Calculated properties

Task: estimate the HISS result for a trigonal O6 Sb1 Te1 Tl1(11-20) slab (space group P312, no. 149) (d_slab = 5.3 Å) (remark: doubtful: it includes the strain energy of another functional's geometry).
Answer: surface energy γ 0.72 J m-2

Q: What does r2SCAN give for tetragonal Co1 Ni1 Zr4 (space group I422, no. 97)?
A: The near-Fermi-level density of states (DOS, window half-width ≈ 0.4 eV) is 1.133 states/eV per atom.

Task: estimate the r2SCAN+SOC result for the (100) surface of AuAg2In (space group I4/mmm) (8.2 Å film).
Answer: E_vac − E_F 4.46 eV

Q: What does HSE06 give for a rhombohedral Bi1 Cu1 Sr1(11-20) slab (space group R3m, no. 160) (d_slab = 9.1 Å)?
A: The computed minimum direct band gap is 0.529 eV.

Q: What does GAM give for the Bi_Sn defect in stannite-type Cu2HgSnTe4 (1/4 substitution)?
A: The ΔE_sub is 0.60 eV.

Q: What does r2SCAN+SOC give for an alpha-Po(311) slab (d_slab = 11.9 Å)?
A: The computed energy band gap is 0.00 eV.
In the lab, bulk Po (Pm-3m) shows a band gap of 0 eV (metallic, no gap).

Q: What does r2SCAN give for a tetragonal Ag1 Hf1 Zn1(110) slab (space group I4mm, no. 107) (d_slab = 10.8 Å)?
A: The average nearest-neighbor distance is 2.741 Å, the z_max − z_min of the slab's atomic positions is 8.741 Å and the shortest interatomic distance is 2.681 Å.

Q: What does PBEsol give for the (100) surface of Pt2Al (space group Pnma) (10.8 Å film)?
A: The surface energy γ is 2.14 J m-2.